## GaRu₂W (110) (P4/mmm, #123), 6.3 Å thin film
DFT-LDA results
workfunction: 5.07 eV

## RhNb (001) (Pmma, #51), 4.8 Å thin film
r2SCAN meta-GGA results
workfunction: 4.27 eV